Compound; Symmetry; Method; Modulus of rigidity (G) [GPa]; Elastic modulus [GPa]
Rh3Sn4Sb3O20; Cmm2; LDA; 90; 238